DFT results

| Crystal | Method | Valence-band hole effective mass within the ab plane [m0] | c-axis hole mass mh,c [m0] |
|---|---|---|---|
| I-MoCu2S4 | r²SCAN+rVV10 | 1.1 | 1.3 |